Compound	Symmetry	Case	Functional	Remark	Formation energy E<sub>f</sub> [eV]
Ga4PAs3	Amm2	neutral Ga vacancy (next to 4 As), 32-atom cell, from the pure elements	MACE-MPA-0 (machine-learned potential)	-	2.4
ordered Sn<sub>0.5</sub>Ge<sub>0.5</sub>Se<sub>0.5</sub>Te<sub>0.5</sub>	Pm, monoclinic	neutral selenium monovacancy (V<sub>Se</sub>) (next to 3 Ge), 32-atom cell, from the pure elements	r2SCAN+rVV10	-	2.3
NiAs-type PdSb	-	neutral antimony on the palladium site (Sb<sub>Pd</sub>), 32-atom cell, Sb-rich	PET-OMat-S (machine-learned potential)	-	1.0
Ag<sub>3</sub>Au	Cmmm, orthorhombic	neutral nitrogen interstitial (N<sub>i</sub>), 32-atom cell, Au-rich	AM05	doubtful: it includes the strain energy of another functional's geometry	3.8